Computed values

4H-SiC in P63mc, interstitial C, 4H polytype, charge 0, Cs symmetry / r2SCAN (remark: the ground state's spin is unsure) / bond length C-C (at the defect) 1.361 Å / net spin moment 2 μB